Ga5AlIn2P6Sb2 [Pm]; r2SCAN; density 4.521 g/cm^3; average nearest-neighbor distance 2.425 Å; lattice parameter a 7.029 Å; unit-cell edge length b 4.059 Å; lattice constant c 13.52 Å; conventional-cell β 100.0 deg
hexagonal gadolinium indate, Pb(In), site fraction 1/6; PBEsol; lattice parameter a 6.367 Å; lattice constant c 12.38 Å; average distance from the impurity site to the 5 nearest atoms 2.250 Å; ΔV/V (per-atom volumes) 1.745 %
PtLaGe2 [P2_1/m], v(Ge) (q = 0) (4-fold site), periodic cell with 32 atoms; r2SCAN; average outward displacement of the defect's nearest neighbors 0.097 Å; greatest distance moved by any host atom 0.114 Å
SnSe, Ga substituting for Sn in a sheet, 1 in 18; PBEsol (remark: doubtful); net magnetic moment of the simulation cell (spin only) 0.500 μ_B; maximum local spin moment 0.086 μ_B
Ni8CoFe2Mn [P4/mmm], v(Ni) (q = 0) (site 1 of 3), periodic cell with 48 atoms; r2SCAN+rVV10; maximum local spin moment 3.613 μ_B
Hf2CN4 (10-11) surface [P-3m1], 11.3-Å-thick slab; vdW-DF-C09; γ_surf 1.24 J/m²
Cs2AgRhF6 [Fm-3m], (110) surface, 6.2 Å film; HSE12; theoretical band gap 3.87 eV
Ir4FeRu (110) surface [Pmmm], 4.4-Å-thick slab; PBEsol; γ_surf 2.61 J/m²